## reaction Ru(EtCp)(dmpd)* → Ru(CH3C(CH)CHC(CH2)CH3)(EtCp)* + H* on Ru(10-15), dmpd: 2,4-dimethylpentadienyl
harmonic transition-state theory on r²SCAN+rVV10//rev-vdW-DF2 results
remark: the same calculation in rev-vdW-DF2 missed its lab check on barriers; an adsorbate's ring lies on the surface, and has nearly left its metal
log10 of the reverse rate constant in s⁻¹ at 300 °C, per site at unit coverages: -4.4

## the reaction Al(CH3)3I* + MoO2I* → Al(CH3)2I* + MoO2(CH3)I* on Mo(111)
harmonic transition-state theory on optB88-vdW//rev-vdW-DF2 results
remark: the same calculation in rev-vdW-DF2 missed its lab check on barriers; the path may rise further; only an estimate, as no saddle converged
log10 of the reverse rate constant in s⁻¹ at 300 °C, per site at unit coverages: -5.4

## SiH2I2* → SiHI2* + H* on the Si-terminated TaSi2(10-12) surface with 7.9 CH3O/nm² preadsorbed, 1.53 nm² cell
harmonic transition-state theory on RPBE//rev-vdW-DF2 results
remark: the surface itself rearranges; the layer rearranges into a lower form than its reference; the layer has a lower arrangement that the search missed; counts from the reactant's rearranged layer; the top may be too high, as its layer is in a higher form than the reactant's; the search may have missed a lower arrangement of the layer; may include a further rebuilding of the surface
log10 of the reverse rate constant in s⁻¹ at 300 °C, per site at unit coverages: 1.7

## reaction CHC* → CH* + C* on Ru/Si-terminated CsCl-type RuSi(110) precovered with 14.4 Si per nm², 0.97 nm² cell
harmonic transition-state theory on r²SCAN+rVV10//rev-vdW-DF2 results
remark: the same calculation in rev-vdW-DF2 missed its lab check on clean surfaces' barriers; the surface itself rearranges; an adsorbed state may be short-lived
log10 of the reverse rate constant in s⁻¹ at 300 °C, per site at unit coverages: -11.0

## SiH3OC(CH3)(CHC(CH3)(O))(a) → SiH2OC(CH3)(CHC(CH3)(O))(a) + H(a) over NiSi(010) (Ni/Si-terminated, axes b < a < c)
harmonic transition-state theory on r²SCAN+rVV10//rev-vdW-DF2 results
remark: the same calculation in rev-vdW-DF2 missed its lab check on barriers; the barrier may be too low, as DFT didn't follow the whole path
log10 of the reverse rate constant in s⁻¹ at 300 °C, per site at unit coverages: 5.1
log10 of the fraction of gas-phase collisions with the surface that lead to reaction at 300 °C: 0.0

## the reaction Cu(hfac)(vtms)* → Cu(CF3C(O)CC(CF3)O)(vtms)* + H* on Al/Cu-terminated θ-CuAl2(101), hfac: hexafluoroacetylacetonate, vtms: vinyltrimethylsilane, SiC5H12
harmonic transition-state theory on RPBE//rev-vdW-DF2 results
remark: a bond is so stretched that an adsorbate may be little more than its pieces; a much lower path may exist
log10 of the reverse rate constant in s⁻¹ at 300 °C, per site at unit coverages: 3.6

## surface reaction Co(CO)3(a) → Co(CO)2(a) + CO(a) on Si-terminated CoSi2(111) with Co preadsorbed at 2.7 atoms nm⁻², 1.12 nm² cell
harmonic transition-state theory on RPBE//rev-vdW-DF2 results
remark: the program warned about an electronic state
log10 of the reverse rate constant in s⁻¹ at 300 °C, per site at unit coverages: 9.0

## reaction HfCpCl3* + SiI3* → HfCpCl2* + SiClI3* on Si-terminated HfSi(210) (axes b < c < a)
harmonic transition-state theory on optB88-vdW//rev-vdW-DF2 results
remark: the same calculation in rev-vdW-DF2 missed its lab check on barriers; an adsorbate has partly split; a pose with a barely broken bond is lower; the barrier may be too low, as DFT didn't follow the whole path
log10 of the reverse rate constant in s⁻¹ at 300 °C, per site at unit coverages: 0.9

## reaction Hf(NH2)CpCl2* → Hf(NH2)CpCl* + Cl* on Hf/N-terminated HfN(100)
harmonic transition-state theory on r²SCAN+rVV10//rev-vdW-DF2 results
remark: the same calculation in rev-vdW-DF2 missed its lab check on barriers; a lower minimum than the products' lies just after the saddle
log10 of the reverse rate constant in s⁻¹ at 300 °C, per site at unit coverages: 9.2

## reaction Al(C2H5)* + H* → Al* + C2H6* on Al/Cu-terminated η2-CuAl(001) (axes b < c < a)
harmonic transition-state theory on RPBE//rev-vdW-DF2 results
log10 of the reverse rate constant in s⁻¹ at 300 °C, per site at unit coverages: -0.5

## reaction Al(CH3CH(CH2)CH3)3Cl* + TiCpCl2* → Al(CH3CH(CH2)CH3)2Cl* + Ti(CH3CH(CH2)CH3)CpCl2* on Al-terminated Al3Ti(110)
harmonic transition-state theory on rev-vdW-DF2 results
remark: this method missed its lab check on barriers; an adsorbate's ring lies on the surface, and has nearly left its metal; further bonds break past the saddle
log10 of the reverse rate constant in s⁻¹ at 300 °C, per site at unit coverages: -0.5

## decomposition of surface-bound AlH(CH3)2 to surface-bound Al(CH3)2 and H on Al-terminated RuAl(100) bearing an EtCp precoverage of 2.5 per nm², 1.61 nm² cell
harmonic transition-state theory on rev-vdW-DF2 results
remark: this method missed its lab check on clean surfaces' barriers; the layer rearranges into a higher form than its reference, and a lower one may exist; an adsorbed state may be short-lived; the search may have missed a lower arrangement of the layer
log10 of the reverse rate constant in s⁻¹ at 300 °C, per site at unit coverages: 9.0

## reaction NH* → H* + N* on Sc/Si-terminated ScSi(010) (axes c < a < b)
harmonic transition-state theory on optB88-vdW//rev-vdW-DF2 results
remark: the same calculation in rev-vdW-DF2 missed its lab check on barriers
log10 of the reverse rate constant in s⁻¹ at 300 °C, per site at unit coverages: 1.2

## the reaction CH3CH2I* → CH3CHI* + H* on Ir(111) precovered with 4.8 I per nm², 1.03 nm² cell
harmonic transition-state theory on RPBE//rev-vdW-DF2 results
remark: an adsorbed state may be short-lived
log10 of the reverse rate constant in s⁻¹ at 300 °C, per site at unit coverages: 6.3

## reaction HCl* → Cl* + H* on Al/Rh-terminated RhAl(110) precovered with 6.9 Cl per nm², 1.01 nm² cell
harmonic transition-state theory on optB88-vdW//rev-vdW-DF2 results
remark: the same calculation in rev-vdW-DF2 missed its lab check on clean surfaces' barriers
log10 of the reverse rate constant in s⁻¹ at 300 °C, per site at unit coverages: 3.8

## surface step SiH3SiH2SiH2* → SiH3SiH2* + SiH2* on molybdenum/silicon-terminated tetragonal MoSi2(110)
harmonic transition-state theory on optB88-vdW//rev-vdW-DF2 results
remark: the same calculation in rev-vdW-DF2 missed its lab check on barriers; an adsorbate has partly split
log10 of the reverse rate constant in s⁻¹ at 300 °C, per site at unit coverages: 8.1

## SiH3CH3(ads) → SiH2CH3(ads) + H(ads) on Si-terminated PtSi(011), axes b < a < c, at an F precoverage of 5.1 nm⁻², 1.58 nm² cell
harmonic transition-state theory on rev-vdW-DF2 results
remark: this method missed its lab check on clean surfaces' barriers
log10 of the reverse rate constant in s⁻¹ at 300 °C, per site at unit coverages: 10.1

## reaction H2* + Cl* → HCl* + H* on Al-terminated Al3Ta(110) precovered with 8.6 Cl per nm², 1.4 nm² cell
harmonic transition-state theory on RPBE//rev-vdW-DF2 results
remark: the surface itself rearranges; the layer rearranges into a lower form than its reference; the layer has a lower arrangement that the search missed; may include a further rebuilding of the surface
log10 of the reverse rate constant in s⁻¹ at 300 °C, per site at unit coverages: -6.9

## HF(ads) → F(ads) + H(ads) on Rh(111) with 11.9 F atoms per nm² preadsorbed, 1.01 nm² cell
harmonic transition-state theory on RPBE//rev-vdW-DF2 results
remark: the barrier may be too high, as the path starts above the reactants' lowest state; a lower path, on which other bonds change too, may exist; only an estimate, as no saddle converged
log10 of the reverse rate constant in s⁻¹ at 300 °C, per site at unit coverages: 12.0
log10(s_r) at 300 °C, with s_r the reactive sticking coefficient without blocking by the layer: -26.5

## reaction Al(CH3)3* → Al(CH3)2* + CH3* on Al/Ni-terminated NiAl(110) precovered with 3.0 (EtCp) per nm², 1.64 nm² cell
harmonic transition-state theory on RPBE//rev-vdW-DF2 results
remark: the saddle has no imaginary mode on a rigid slab; the layer rearranges into a higher form than its reference, and a lower one may exist
log10 of the reverse rate constant in s⁻¹ at 300 °C, per site at unit coverages: 8.3

## reaction cyclo[CH(SiI)CHCHCHCH]* → (Cp)* + SiI* on Si-terminated Mo5Si3(110)
harmonic transition-state theory on r²SCAN+rVV10//rev-vdW-DF2 results
remark: the same calculation in rev-vdW-DF2 missed its lab check on barriers; the barrier may be far too high, as the path may not begin at the reactant's lowest pose
log10 of the reverse rate constant in s⁻¹ at 300 °C, per site at unit coverages: 8.8

## the reaction Pt(cyclo[CH2CH2CHCHCH2CHCHCH])(CH3)2* → Pt(CH3)2* + cyclo[CH2CH2CHCHCH2CHCHCH]* on Pt(111)
harmonic transition-state theory on r²SCAN+rVV10//rev-vdW-DF2 results
remark: the same calculation in rev-vdW-DF2 missed its lab check on barriers
log10 of the reverse rate constant in s⁻¹ at 300 °C, per site at unit coverages: 2.2

## reaction SiH3CH3* → CH3* + SiH3* on Ni-terminated δ-Ni2Si(100) (axes b < a < c) precovered with 2.9 PF3 per nm², 1.05 nm² cell
harmonic transition-state theory on optB88-vdW//rev-vdW-DF2 results
remark: the same calculation in rev-vdW-DF2 missed its lab check on clean surfaces' barriers; the layer rearranges into a higher form than its reference, and a lower one may exist; the barrier may be too high, as the path starts above the reactants' lowest state
log10 of the reverse rate constant in s⁻¹ at 300 °C, per site at unit coverages: 2.8

## SiHCl3* ⟶ SiHCl2* + Cl* on the Si-terminated ZrSi2(021) surface (c < a < b)
harmonic transition-state theory on RPBE//rev-vdW-DF2 results
remark: the saddle is mainly another motion than the bond's breaking
log10 of the reverse rate constant in s⁻¹ at 300 °C, per site at unit coverages: -2.5
log10 of the fraction of gas-phase collisions with the surface that lead to reaction at 300 °C: -11.5